Computed values

DFT-PBEsol gives a neutral Li vacancy in KLi6BiO6 (space group R-3m) (28-atom cell) a M$_{tot}$ per cell of 0.926 μ_B and a highest spin moment of any atom of 0.113 μ_B.
DFT (LDA) predicts that CrIr5 (space group Amm2) has an electronic DOS in a window of about ±0.4 eV centered on the Fermi energy of 0.920 states/eV per atom.